Relaxed structures from a DFT study of interstitial H at the 1/2⟨111⟩ screw dislocation in Ta (Im-3m)

They can include metastable forms and reference structures, such as a clean host or a free molecule. Learned potentials proposed many of the starting structures, and made any amorphous part.

The defect in the dipole's cell (HTa405), relaxed in PBEsol with the first 204 atoms held:
406
Lattice="20.1175 -20.9409 1.3583 20.1175 20.9409 -1.3583 0 0 8.5265" pbc="T T T"
Ta 27.516 10.471 -0.531
Ta 15.443 8.143 -0.408
Ta 23.479 8.151 -0.363
Ta 23.48 12.792 -0.355
Ta 19.458 5.823 -0.274
Ta 19.456 10.471 -0.34
Ta 19.476 1.164 -0.065
Ta 6.075 5.815 -0.018
Ta 15.485 -1.178 0.117
Ta 10.098 3.543 0.249
Ta 4.705 -1.177 0.336
Ta 10.095 8.146 0.263
Ta 11.452 -3.509 0.509
Ta 14.115 5.815 0.529
Ta 26.17 12.791 0.496
Ta 11.443 -8.153 0.598
Ta 18.118 8.146 0.607
Ta 22.138 10.472 0.596
Ta 8.746 1.156 0.714
Ta 4.737 3.485 0.741
Ta 22.137 5.828 0.661
Ta 18.129 3.491 0.756
Ta 7.401 -5.836 0.891
Ta 14.124 1.143 0.868
Ta 18.154 -1.172 1.024
Ta 8.749 5.826 1.104
Ta 18.168 -5.827 1.238
Ta 3.366 -3.504 1.169
Ta 7.351 -1.213 1.179
Ta 22.187 -12.796 1.279
Ta 18.167 -10.471 1.303
Ta 22.187 -8.145 1.292
Ta 14.141 -3.52 1.258
Ta 26.201 -10.47 1.424
Ta 14.135 -8.151 1.41
Ta 12.771 8.145 1.365
Ta 12.771 3.489 1.484
Ta 24.824 10.471 1.48
Ta 10.095 -5.832 1.634
Ta 10.096 -1.192 1.639
Ta 16.785 5.818 1.579
Ta 20.797 8.15 1.568
Ta 20.796 12.794 1.581
Ta 24.825 15.109 1.56
Ta 20.803 3.499 1.711
Ta 16.803 1.158 1.829
Ta 7.421 3.49 1.853
Ta 6.049 -3.521 2.023
Ta 20.829 -1.164 1.964
Ta 16.823 -3.507 2.117
Ta 12.84 -1.213 2.105
Ta 20.849 -10.471 2.239
Ta 20.847 -5.822 2.173
Ta 11.442 5.825 2.249
Ta 24.862 -12.799 2.291
Ta 16.826 -8.151 2.261
Ta 27.516 10.471 2.311
Ta 12.789 -5.837 2.379
Ta 6.066 1.143 2.444
Ta 15.443 8.143 2.435
Ta 23.479 8.151 2.48
Ta 19.456 10.471 2.502
Ta 23.48 12.792 2.488
Ta 11.444 1.152 2.59
Ta 15.453 3.483 2.594
Ta 19.458 5.823 2.568
Ta 8.746 -8.153 2.663
Ta 8.739 -3.509 2.764
Ta 19.476 1.164 2.777
Ta 6.075 5.815 2.825
Ta 19.502 -3.498 3.03
Ta 15.485 -1.178 2.959
Ta 23.519 -15.124 3.134
Ta 10.098 3.543 3.091
Ta 10.095 8.146 3.105
Ta 23.526 -10.471 3.228
Ta 19.508 -8.149 3.173
Ta 15.482 -5.833 3.197
Ta 4.705 -1.177 3.178
Ta 26.17 12.791 3.339
Ta 27.534 -12.796 3.361
Ta 11.443 -8.153 3.44
Ta 11.452 -3.509 3.352
Ta 14.115 5.815 3.371
Ta 18.118 8.146 3.449
Ta 22.138 10.472 3.438
Ta 22.137 5.828 3.503
Ta 8.746 1.156 3.556
Ta 4.737 3.485 3.583
Ta 18.129 3.491 3.598
Ta 7.401 -5.836 3.733
Ta 14.124 1.143 3.71
Ta 18.154 -1.172 3.866
Ta 8.749 5.826 3.946
Ta 3.366 -3.504 4.011
Ta 7.351 -1.213 4.021
Ta 22.187 -12.796 4.121
Ta 18.167 -10.471 4.145
Ta 22.187 -8.145 4.134
Ta 18.168 -5.827 4.08
Ta 14.141 -3.52 4.1
Ta 12.771 8.145 4.207
Ta 26.201 -10.47 4.266
Ta 14.135 -8.151 4.252
Ta 12.771 3.489 4.326
Ta 24.824 10.471 4.322
Ta 16.785 5.818 4.422
Ta 20.797 8.15 4.41
Ta 20.796 12.794 4.423
Ta 24.825 15.109 4.402
Ta 10.095 -5.832 4.476
Ta 10.096 -1.192 4.481
Ta 20.803 3.499 4.553
Ta 16.803 1.158 4.671
Ta 7.421 3.49 4.695
Ta 20.829 -1.164 4.806
Ta 6.049 -3.521 4.865
Ta 12.84 -1.213 4.947
Ta 20.846 -5.822 5.015
Ta 16.823 -3.507 4.959
Ta 24.862 -12.799 5.134
Ta 20.849 -10.471 5.081
Ta 16.826 -8.151 5.103
Ta 11.441 5.825 5.091
Ta 12.789 -5.837 5.221
Ta 27.516 10.471 5.153
Ta 6.066 1.143 5.286
Ta 15.443 8.143 5.277
Ta 23.479 8.151 5.322
Ta 19.456 10.471 5.344
Ta 23.48 12.792 5.33
Ta 11.444 1.152 5.432
Ta 15.453 3.483 5.436
Ta 19.458 5.823 5.41
Ta 8.746 -8.153 5.505
Ta 8.739 -3.509 5.606
Ta 19.476 1.164 5.619
Ta 6.075 5.815 5.667
Ta 15.485 -1.178 5.801
Ta 19.502 -3.498 5.872
Ta 10.098 3.543 5.934
Ta 10.094 8.146 5.947
Ta 23.519 -15.124 5.976
Ta 19.508 -8.149 6.015
Ta 15.482 -5.833 6.039
Ta 4.705 -1.177 6.02
Ta 23.526 -10.471 6.07
Ta 27.534 -12.796 6.204
Ta 11.452 -3.509 6.194
Ta 14.115 5.815 6.213
Ta 26.17 12.791 6.181
Ta 11.443 -8.153 6.282
Ta 22.137 5.828 6.345
Ta 18.118 8.146 6.291
Ta 22.138 10.472 6.28
Ta 8.746 1.156 6.398
Ta 4.736 3.485 6.425
Ta 18.129 3.491 6.441
Ta 7.401 -5.836 6.575
Ta 14.124 1.143 6.553
Ta 18.154 -1.172 6.708
Ta 8.749 5.826 6.788
Ta 18.168 -5.827 6.922
Ta 3.366 -3.504 6.854
Ta 14.141 -3.52 6.942
Ta 7.351 -1.213 6.863
Ta 22.187 -12.796 6.963
Ta 18.167 -10.471 6.987
Ta 22.187 -8.145 6.976
Ta 12.771 8.145 7.049
Ta 26.201 -10.47 7.108
Ta 14.135 -8.151 7.094
Ta 12.771 3.489 7.168
Ta 24.824 10.471 7.163
Ta 24.825 15.109 7.244
Ta 10.095 -5.832 7.318
Ta 10.096 -1.192 7.323
Ta 16.785 5.818 7.263
Ta 20.797 8.15 7.252
Ta 20.796 12.794 7.264
Ta 20.803 3.499 7.395
Ta 16.803 1.158 7.513
Ta 7.421 3.49 7.536
Ta 20.829 -1.164 7.649
Ta 6.049 -3.521 7.707
Ta 16.823 -3.507 7.802
Ta 12.839 -1.213 7.789
Ta 20.849 -10.471 7.924
Ta 16.826 -8.151 7.946
Ta 20.847 -5.822 7.858
Ta 11.442 5.825 7.933
Ta 24.862 -12.799 7.976
Ta 12.789 -5.837 8.063
Ta 6.066 1.143 8.128
Ta 8.746 -8.153 8.347
Ta 11.444 1.152 8.274
Ta 15.453 3.483 8.277
Ta 8.739 -3.509 8.448
Ta 19.502 -3.498 8.715
Ta 23.519 -15.124 8.819
Ta 23.526 -10.471 8.913
Ta 19.508 -8.149 8.858
Ta 15.482 -5.833 8.882
Ta 27.534 -12.796 9.046
Ta 20.806 17.442 -1.095
Ta 11.43 10.469 -0.603
Ta 15.444 12.796 -0.397
Ta 19.462 15.119 -0.25
Ta 23.481 3.508 -0.22
Ta 34.261 3.537 -0.104
Ta 19.479 19.777 -0.008
Ta 30.188 1.212 0.282
Ta 30.21 5.836 0.269
Ta 27.533 -3.489 0.411
Ta 36.931 -1.161 0.412
Ta 27.533 -8.145 0.532
Ta 26.169 8.153 0.489
Ta 14.105 10.469 0.473
Ta 26.163 3.523 0.638
Ta 18.119 12.796 0.619
Ta 22.139 15.115 0.681
Ta 31.556 -5.831 0.787
Ta 32.959 1.265 0.797
Ta 18.132 17.449 0.795
Ta 22.152 1.173 0.873
Ta 26.185 -1.14 1.026
Ta 32.904 5.846 1.021
Ta 22.177 -3.49 1.142
Ta 35.574 -3.487 1.147
Ta 31.545 -1.179 1.112
Ta 18.169 -15.114 1.223
Ta 28.863 8.155 1.302
Ta 14.135 -12.786 1.408
Ta 26.191 -5.814 1.367
Ta 28.848 3.52 1.393
Ta 12.771 12.794 1.375
Ta 3.386 1.16 1.49
Ta 24.821 5.835 1.542
Ta 16.78 10.47 1.511
Ta 10.093 -10.469 1.63
Ta 30.211 -8.149 1.633
Ta 30.209 -3.542 1.644
Ta 35.609 1.185 1.577
Ta 16.787 15.123 1.602
Ta 20.805 17.443 1.747
Ta 24.821 1.181 1.778
Ta 20.831 -19.776 1.911
Ta 34.232 -5.82 1.907
Ta 31.562 3.528 2
Ta 16.825 -17.432 2.099
Ta 20.847 -15.119 2.15
Ta 24.852 -3.482 2.145
Ta 31.559 8.158 2.083
Ta 28.87 -1.151 2.153
Ta 11.43 10.469 2.239
Ta 16.826 -12.79 2.258
Ta 24.862 -8.143 2.306
Ta 2.035 -1.171 2.281
Ta 34.239 -1.146 2.284
Ta 12.789 -10.468 2.432
Ta 27.514 5.84 2.362
Ta 15.444 12.797 2.445
Ta 28.875 -10.471 2.499
Ta 28.864 -5.828 2.487
Ta 38.271 1.174 2.466
Ta 27.469 1.217 2.624
Ta 23.482 3.508 2.622
Ta 19.461 15.12 2.592
Ta 34.259 3.534 2.736
Ta 19.476 19.778 2.834
Ta 32.887 -3.499 2.862
Ta 23.503 -1.157 2.909
Ta 19.503 -17.442 2.998
Ta 30.209 1.204 3.116
Ta 30.211 5.838 3.113
Ta 15.484 -15.102 3.192
Ta 19.51 -12.792 3.162
Ta 23.52 -5.817 3.161
Ta 15.481 -10.469 3.263
Ta 27.534 -3.49 3.252
Ta 36.92 -1.158 3.254
Ta 26.17 8.152 3.331
Ta 14.105 10.469 3.315
Ta 27.534 -8.145 3.375
Ta 26.165 3.522 3.48
Ta 18.118 12.796 3.461
Ta 22.139 15.115 3.523
Ta 31.555 -5.83 3.629
Ta 32.96 1.23 3.603
Ta 18.131 17.451 3.637
Ta 22.152 1.173 3.715
Ta 22.176 -17.45 3.946
Ta 31.545 -1.179 3.932
Ta 26.183 -1.141 3.868
Ta 32.906 5.845 3.864
Ta 22.177 -3.49 3.984
Ta 35.571 -3.485 3.989
Ta 18.17 -15.112 4.065
Ta 28.863 8.156 4.145
Ta 26.191 -5.815 4.209
Ta 28.854 3.517 4.235
Ta 12.772 12.792 4.217
Ta 14.137 -12.786 4.25
Ta 3.386 1.16 4.332
Ta 35.603 1.183 4.42
Ta 24.822 5.834 4.385
Ta 16.78 10.47 4.353
Ta 16.788 15.123 4.444
Ta 10.094 -10.469 4.472
Ta 30.211 -8.149 4.474
Ta 30.206 -3.543 4.486
Ta 24.821 1.18 4.619
Ta 20.806 17.443 4.589
Ta 20.83 -19.777 4.753
Ta 34.231 -5.819 4.75
Ta 31.568 3.518 4.837
Ta 16.826 -17.432 4.942
Ta 31.56 8.158 4.926
Ta 20.847 -15.119 4.992
Ta 24.851 -3.484 4.987
Ta 28.86 -1.156 4.993
Ta 16.827 -12.79 5.1
Ta 24.861 -8.143 5.148
Ta 2.034 -1.171 5.123
Ta 34.235 -1.147 5.119
Ta 11.43 10.468 5.081
Ta 27.516 5.84 5.204
Ta 12.79 -10.468 5.274
Ta 28.875 -10.472 5.341
Ta 28.863 -5.828 5.327
Ta 38.27 1.173 5.309
Ta 15.444 12.796 5.287
Ta 19.462 15.12 5.434
Ta 27.464 1.215 5.466
Ta 23.482 3.508 5.464
Ta 34.256 3.526 5.576
Ta 32.888 -3.508 5.704
Ta 19.477 19.778 5.675
Ta 19.502 -17.442 5.84
Ta 23.502 -1.157 5.751
Ta 15.484 -15.104 6.033
Ta 19.51 -12.793 6.005
Ta 23.519 -5.818 6.003
Ta 30.194 1.201 5.956
Ta 30.21 5.836 5.956
Ta 15.482 -10.469 6.105
Ta 27.528 -3.491 6.094
Ta 36.919 -1.159 6.097
Ta 27.533 -8.146 6.216
Ta 26.17 8.152 6.173
Ta 14.105 10.469 6.157
Ta 26.164 3.522 6.322
Ta 18.119 12.796 6.303
Ta 32.942 1.22 6.418
Ta 22.139 15.115 6.365
Ta 31.556 -5.834 6.47
Ta 18.136 17.449 6.479
Ta 22.151 1.172 6.558
Ta 31.505 -1.221 6.735
Ta 26.181 -1.143 6.712
Ta 32.904 5.841 6.705
Ta 22.176 -17.45 6.788
Ta 22.176 -3.49 6.826
Ta 35.579 -3.492 6.831
Ta 18.169 -15.113 6.907
Ta 28.863 8.156 6.987
Ta 14.136 -12.787 7.093
Ta 26.189 -5.816 7.05
Ta 28.852 3.516 7.077
Ta 12.772 12.792 7.059
Ta 3.386 1.16 7.174
Ta 24.821 5.834 7.226
Ta 16.78 10.47 7.195
Ta 10.094 -10.469 7.314
Ta 30.211 -8.15 7.317
Ta 30.196 -3.56 7.325
Ta 35.602 1.182 7.26
Ta 16.789 15.123 7.287
Ta 24.82 1.181 7.462
Ta 20.83 -19.777 7.595
Ta 34.232 -5.821 7.593
Ta 31.564 3.514 7.675
Ta 16.823 -17.435 7.784
Ta 20.846 -15.12 7.834
Ta 24.851 -3.484 7.829
Ta 28.862 -1.152 7.839
Ta 31.559 8.157 7.767
Ta 16.826 -12.79 7.943
Ta 24.862 -8.142 7.99
Ta 2.035 -1.171 7.966
Ta 34.273 -1.174 7.964
H 32.573 -0.159 7.994
Ta 27.515 5.841 8.046
Ta 12.789 -10.468 8.116
Ta 38.27 1.174 8.15
Ta 28.875 -10.471 8.184
Ta 28.862 -5.831 8.171
Ta 27.462 1.216 8.309
Ta 32.888 -3.508 8.551
Ta 23.503 -1.157 8.594
Ta 19.501 -17.442 8.682
Ta 19.51 -12.793 8.847
Ta 23.52 -5.817 8.845
Ta 15.481 -15.106 8.876
Ta 15.481 -10.47 8.947
Ta 22.176 -17.45 9.63

The defect in the dipole's cell (HTa405), relaxed in PBEsol with the first 204 atoms held:
406
Lattice="20.1175 -20.9409 1.3583 20.1175 20.9409 -1.3583 0 0 8.5265" pbc="T T T"
Ta 27.516 10.471 -0.531
Ta 15.443 8.143 -0.408
Ta 23.479 8.151 -0.363
Ta 23.48 12.792 -0.355
Ta 19.458 5.823 -0.274
Ta 19.456 10.471 -0.34
Ta 19.476 1.164 -0.065
Ta 6.075 5.815 -0.018
Ta 15.485 -1.178 0.117
Ta 10.098 3.543 0.249
Ta 4.705 -1.177 0.336
Ta 10.095 8.146 0.263
Ta 11.452 -3.509 0.509
Ta 14.115 5.815 0.529
Ta 26.17 12.791 0.496
Ta 11.443 -8.153 0.598
Ta 18.118 8.146 0.607
Ta 22.138 10.472 0.596
Ta 8.746 1.156 0.714
Ta 4.737 3.485 0.741
Ta 22.137 5.828 0.661
Ta 18.129 3.491 0.756
Ta 7.401 -5.836 0.891
Ta 14.124 1.143 0.868
Ta 18.154 -1.172 1.024
Ta 8.749 5.826 1.104
Ta 18.168 -5.827 1.238
Ta 3.366 -3.504 1.169
Ta 7.351 -1.213 1.179
Ta 22.187 -12.796 1.279
Ta 18.167 -10.471 1.303
Ta 22.187 -8.145 1.292
Ta 14.141 -3.52 1.258
Ta 26.201 -10.47 1.424
Ta 14.135 -8.151 1.41
Ta 12.771 8.145 1.365
Ta 12.771 3.489 1.484
Ta 24.824 10.471 1.48
Ta 10.095 -5.832 1.634
Ta 10.096 -1.192 1.639
Ta 16.785 5.818 1.579
Ta 20.797 8.15 1.568
Ta 20.796 12.794 1.581
Ta 24.825 15.109 1.56
Ta 20.803 3.499 1.711
Ta 16.803 1.158 1.829
Ta 7.421 3.49 1.853
Ta 6.049 -3.521 2.023
Ta 20.829 -1.164 1.964
Ta 16.823 -3.507 2.117
Ta 12.84 -1.213 2.105
Ta 20.849 -10.471 2.239
Ta 20.847 -5.822 2.173
Ta 11.442 5.825 2.249
Ta 24.862 -12.799 2.291
Ta 16.826 -8.151 2.261
Ta 27.516 10.471 2.311
Ta 12.789 -5.837 2.379
Ta 6.066 1.143 2.444
Ta 15.443 8.143 2.435
Ta 23.479 8.151 2.48
Ta 19.456 10.471 2.502
Ta 23.48 12.792 2.488
Ta 11.444 1.152 2.59
Ta 15.453 3.483 2.594
Ta 19.458 5.823 2.568
Ta 8.746 -8.153 2.663
Ta 8.739 -3.509 2.764
Ta 19.476 1.164 2.777
Ta 6.075 5.815 2.825
Ta 19.502 -3.498 3.03
Ta 15.485 -1.178 2.959
Ta 23.519 -15.124 3.134
Ta 10.098 3.543 3.091
Ta 10.095 8.146 3.105
Ta 23.526 -10.471 3.228
Ta 19.508 -8.149 3.173
Ta 15.482 -5.833 3.197
Ta 4.705 -1.177 3.178
Ta 26.17 12.791 3.339
Ta 27.534 -12.796 3.361
Ta 11.443 -8.153 3.44
Ta 11.452 -3.509 3.352
Ta 14.115 5.815 3.371
Ta 18.118 8.146 3.449
Ta 22.138 10.472 3.438
Ta 22.137 5.828 3.503
Ta 8.746 1.156 3.556
Ta 4.737 3.485 3.583
Ta 18.129 3.491 3.598
Ta 7.401 -5.836 3.733
Ta 14.124 1.143 3.71
Ta 18.154 -1.172 3.866
Ta 8.749 5.826 3.946
Ta 3.366 -3.504 4.011
Ta 7.351 -1.213 4.021
Ta 22.187 -12.796 4.121
Ta 18.167 -10.471 4.145
Ta 22.187 -8.145 4.134
Ta 18.168 -5.827 4.08
Ta 14.141 -3.52 4.1
Ta 12.771 8.145 4.207
Ta 26.201 -10.47 4.266
Ta 14.135 -8.151 4.252
Ta 12.771 3.489 4.326
Ta 24.824 10.471 4.322
Ta 16.785 5.818 4.422
Ta 20.797 8.15 4.41
Ta 20.796 12.794 4.423
Ta 24.825 15.109 4.402
Ta 10.095 -5.832 4.476
Ta 10.096 -1.192 4.481
Ta 20.803 3.499 4.553
Ta 16.803 1.158 4.671
Ta 7.421 3.49 4.695
Ta 20.829 -1.164 4.806
Ta 6.049 -3.521 4.865
Ta 12.84 -1.213 4.947
Ta 20.846 -5.822 5.015
Ta 16.823 -3.507 4.959
Ta 24.862 -12.799 5.134
Ta 20.849 -10.471 5.081
Ta 16.826 -8.151 5.103
Ta 11.441 5.825 5.091
Ta 12.789 -5.837 5.221
Ta 27.516 10.471 5.153
Ta 6.066 1.143 5.286
Ta 15.443 8.143 5.277
Ta 23.479 8.151 5.322
Ta 19.456 10.471 5.344
Ta 23.48 12.792 5.33
Ta 11.444 1.152 5.432
Ta 15.453 3.483 5.436
Ta 19.458 5.823 5.41
Ta 8.746 -8.153 5.505
Ta 8.739 -3.509 5.606
Ta 19.476 1.164 5.619
Ta 6.075 5.815 5.667
Ta 15.485 -1.178 5.801
Ta 19.502 -3.498 5.872
Ta 10.098 3.543 5.934
Ta 10.094 8.146 5.947
Ta 23.519 -15.124 5.976
Ta 19.508 -8.149 6.015
Ta 15.482 -5.833 6.039
Ta 4.705 -1.177 6.02
Ta 23.526 -10.471 6.07
Ta 27.534 -12.796 6.204
Ta 11.452 -3.509 6.194
Ta 14.115 5.815 6.213
Ta 26.17 12.791 6.181
Ta 11.443 -8.153 6.282
Ta 22.137 5.828 6.345
Ta 18.118 8.146 6.291
Ta 22.138 10.472 6.28
Ta 8.746 1.156 6.398
Ta 4.736 3.485 6.425
Ta 18.129 3.491 6.441
Ta 7.401 -5.836 6.575
Ta 14.124 1.143 6.553
Ta 18.154 -1.172 6.708
Ta 8.749 5.826 6.788
Ta 18.168 -5.827 6.922
Ta 3.366 -3.504 6.854
Ta 14.141 -3.52 6.942
Ta 7.351 -1.213 6.863
Ta 22.187 -12.796 6.963
Ta 18.167 -10.471 6.987
Ta 22.187 -8.145 6.976
Ta 12.771 8.145 7.049
Ta 26.201 -10.47 7.108
Ta 14.135 -8.151 7.094
Ta 12.771 3.489 7.168
Ta 24.824 10.471 7.163
Ta 24.825 15.109 7.244
Ta 10.095 -5.832 7.318
Ta 10.096 -1.192 7.323
Ta 16.785 5.818 7.263
Ta 20.797 8.15 7.252
Ta 20.796 12.794 7.264
Ta 20.803 3.499 7.395
Ta 16.803 1.158 7.513
Ta 7.421 3.49 7.536
Ta 20.829 -1.164 7.649
Ta 6.049 -3.521 7.707
Ta 16.823 -3.507 7.802
Ta 12.839 -1.213 7.789
Ta 20.849 -10.471 7.924
Ta 16.826 -8.151 7.946
Ta 20.847 -5.822 7.858
Ta 11.442 5.825 7.933
Ta 24.862 -12.799 7.976
Ta 12.789 -5.837 8.063
Ta 6.066 1.143 8.128
Ta 8.746 -8.153 8.347
Ta 11.444 1.152 8.274
Ta 15.453 3.483 8.277
Ta 8.739 -3.509 8.448
Ta 19.502 -3.498 8.715
Ta 23.519 -15.124 8.819
Ta 23.526 -10.471 8.913
Ta 19.508 -8.149 8.858
Ta 15.482 -5.833 8.882
Ta 27.534 -12.796 9.046
Ta 20.806 17.443 -1.095
Ta 11.43 10.469 -0.603
Ta 15.444 12.796 -0.397
Ta 23.482 3.508 -0.22
Ta 19.462 15.12 -0.25
Ta 34.257 3.527 -0.109
Ta 19.477 19.778 -0.009
Ta 30.194 1.2 0.275
Ta 30.21 5.837 0.272
Ta 27.529 -3.491 0.41
Ta 36.918 -1.159 0.412
Ta 27.533 -8.146 0.532
Ta 26.17 8.153 0.489
Ta 14.105 10.469 0.473
Ta 26.164 3.523 0.637
Ta 18.119 12.796 0.618
Ta 32.941 1.22 0.732
Ta 22.139 15.115 0.681
Ta 31.557 -5.834 0.787
Ta 18.137 17.448 0.795
Ta 22.152 1.172 0.874
Ta 26.182 -1.142 1.025
Ta 32.904 5.84 1.02
Ta 22.176 -3.49 1.142
Ta 35.578 -3.492 1.148
Ta 31.506 -1.22 1.058
Ta 18.169 -15.113 1.222
Ta 28.863 8.156 1.303
Ta 14.136 -12.787 1.408
Ta 26.188 -5.816 1.367
Ta 28.851 3.517 1.392
Ta 12.772 12.792 1.375
Ta 3.386 1.16 1.49
Ta 24.822 5.834 1.542
Ta 16.78 10.47 1.511
Ta 10.094 -10.469 1.63
Ta 30.211 -8.15 1.633
Ta 30.197 -3.561 1.643
Ta 35.601 1.181 1.575
Ta 16.789 15.123 1.603
Ta 20.806 17.442 1.747
Ta 24.821 1.18 1.777
Ta 20.829 -19.777 1.911
Ta 34.232 -5.821 1.909
Ta 31.562 3.515 1.991
Ta 16.822 -17.435 2.099
Ta 20.846 -15.119 2.15
Ta 24.851 -3.484 2.145
Ta 31.56 8.157 2.083
Ta 28.861 -1.152 2.155
Ta 11.43 10.469 2.239
Ta 16.826 -12.79 2.258
Ta 24.862 -8.142 2.306
Ta 2.035 -1.171 2.282
Ta 34.274 -1.175 2.283
H 32.579 -0.163 2.315
Ta 12.789 -10.468 2.432
Ta 27.515 5.841 2.362
Ta 15.445 12.796 2.445
Ta 28.875 -10.471 2.499
Ta 28.862 -5.831 2.488
Ta 38.27 1.174 2.465
Ta 27.462 1.217 2.624
Ta 23.481 3.508 2.622
Ta 19.462 15.119 2.592
Ta 34.26 3.536 2.738
Ta 19.479 19.777 2.834
Ta 32.888 -3.509 2.869
Ta 23.503 -1.157 2.909
Ta 19.501 -17.442 2.998
Ta 30.187 1.212 3.127
Ta 30.21 5.837 3.112
Ta 15.481 -15.106 3.191
Ta 19.509 -12.793 3.162
Ta 23.519 -5.817 3.161
Ta 15.481 -10.47 3.263
Ta 27.534 -3.49 3.254
Ta 36.93 -1.162 3.254
Ta 26.169 8.153 3.331
Ta 14.105 10.469 3.315
Ta 27.533 -8.145 3.375
Ta 26.163 3.523 3.48
Ta 18.119 12.796 3.461
Ta 22.139 15.115 3.524
Ta 31.556 -5.831 3.63
Ta 32.957 1.264 3.635
Ta 18.132 17.449 3.638
Ta 22.152 1.172 3.716
Ta 22.176 -17.45 3.945
Ta 26.185 -1.139 3.866
Ta 32.904 5.845 3.863
Ta 22.177 -3.49 3.984
Ta 35.574 -3.488 3.991
Ta 31.545 -1.179 3.961
Ta 18.169 -15.114 4.065
Ta 28.863 8.156 4.145
Ta 26.19 -5.814 4.209
Ta 28.847 3.521 4.235
Ta 12.772 12.794 4.217
Ta 14.135 -12.787 4.25
Ta 3.386 1.16 4.332
Ta 35.608 1.184 4.418
Ta 24.822 5.835 4.384
Ta 16.78 10.47 4.353
Ta 16.788 15.123 4.444
Ta 10.094 -10.469 4.472
Ta 30.211 -8.149 4.476
Ta 30.209 -3.544 4.489
Ta 24.821 1.18 4.62
Ta 20.805 17.443 4.59
Ta 20.83 -19.776 4.753
Ta 34.233 -5.821 4.75
Ta 31.561 3.527 4.843
Ta 16.824 -17.433 4.941
Ta 31.56 8.158 4.925
Ta 20.847 -15.119 4.992
Ta 24.853 -3.482 4.986
Ta 28.869 -1.152 4.995
Ta 16.826 -12.79 5.1
Ta 24.862 -8.142 5.148
Ta 2.035 -1.171 5.124
Ta 34.239 -1.147 5.129
Ta 11.43 10.469 5.081
Ta 27.514 5.841 5.205
Ta 12.789 -10.468 5.274
Ta 28.875 -10.471 5.342
Ta 28.864 -5.828 5.33
Ta 38.27 1.174 5.308
Ta 15.444 12.797 5.288
Ta 19.461 15.12 5.434
Ta 27.469 1.218 5.465
Ta 23.482 3.508 5.464
Ta 34.259 3.533 5.577
Ta 32.887 -3.5 5.707
Ta 19.476 19.778 5.677
Ta 19.503 -17.442 5.84
Ta 23.503 -1.157 5.751
Ta 15.484 -15.103 6.034
Ta 19.51 -12.792 6.004
Ta 23.52 -5.817 6.003
Ta 30.208 1.202 5.96
Ta 30.211 5.839 5.956
Ta 15.481 -10.469 6.105
Ta 27.534 -3.49 6.095
Ta 36.92 -1.159 6.096
Ta 27.534 -8.145 6.217
Ta 26.17 8.153 6.173
Ta 14.105 10.469 6.157
Ta 26.165 3.522 6.322
Ta 18.118 12.796 6.303
Ta 32.959 1.229 6.443
Ta 22.139 15.115 6.365
Ta 31.555 -5.83 6.472
Ta 18.132 17.452 6.479
Ta 22.152 1.172 6.558
Ta 26.183 -1.141 6.708
Ta 32.906 5.845 6.705
Ta 22.176 -17.45 6.788
Ta 22.177 -3.49 6.826
Ta 35.571 -3.485 6.833
Ta 31.546 -1.178 6.78
Ta 18.17 -15.113 6.907
Ta 28.863 8.156 6.987
Ta 14.137 -12.786 7.093
Ta 26.19 -5.816 7.051
Ta 28.853 3.516 7.076
Ta 12.772 12.792 7.059
Ta 3.386 1.16 7.174
Ta 24.822 5.834 7.227
Ta 16.78 10.47 7.195
Ta 10.094 -10.468 7.314
Ta 30.211 -8.149 7.317
Ta 30.206 -3.544 7.331
Ta 35.602 1.182 7.262
Ta 16.788 15.123 7.287
Ta 24.821 1.18 7.461
Ta 20.83 -19.777 7.595
Ta 34.231 -5.819 7.593
Ta 31.567 3.518 7.679
Ta 16.826 -17.433 7.783
Ta 20.847 -15.119 7.834
Ta 24.852 -3.483 7.828
Ta 28.86 -1.156 7.835
Ta 31.56 8.158 7.768
Ta 16.826 -12.79 7.942
Ta 24.861 -8.143 7.99
Ta 2.034 -1.171 7.966
Ta 34.235 -1.147 7.964
Ta 27.516 5.841 8.047
Ta 12.79 -10.468 8.116
Ta 28.875 -10.472 8.184
Ta 28.863 -5.828 8.171
Ta 38.27 1.173 8.15
Ta 27.463 1.216 8.307
Ta 32.888 -3.508 8.549
Ta 23.503 -1.157 8.593
Ta 19.502 -17.442 8.682
Ta 19.51 -12.793 8.847
Ta 23.519 -5.817 8.845
Ta 15.483 -15.105 8.874
Ta 15.482 -10.47 8.948
Ta 22.176 -17.45 9.63
